Compound & Space group & Case & Method & Remark & Result \\
\hline
Mg$_{14}$MnGa & P-6m2, #187 & neutral Ga$_{\mathrm{Mg}}$ center (next to 1 Ga, 10 Mg and 1 Mn), 48-atom cell, chemical potentials of the pure elements & LDA & doubtful: it includes the strain energy of another functional's geometry & energy of formation -0.16 eV \\
(010) PbCl2-type EuCl$_2$ surface & - & slab thickness = 4.4 Å & GGA-PBEsol & - & magnetization M 2.33 μB per atom \\